{"compound": "underdense amorphous InGaZnO4 of density 4.75 g/cm³", "system": "In atom (neighbours O at 2.10, 2.12, 2.16, 2.18 and 2.26 Å; nearest metal Zn at 2.88 Å; 2.52 Å from the defect) at an O vacancy (charge +1; the missing O was bonded to 3 In; nearest metals In at 2.1 Å, In at 2.3 Å, In at 2.5 Å, Ga at 3.2 Å and Zn at 3.6 Å)", "method": "r2SCAN meta-GGA", "remark": "a learned potential made the glass; it may ionize in a larger cell; this form is never the stable one in HSE06", "net s spin on the atom (in its PAW sphere) [electrons]": 0.023, "net p spin on the atom (in its PAW sphere) [electrons]": 0.005, "net d spin on the atom (in its PAW sphere) [electrons]": 0.002}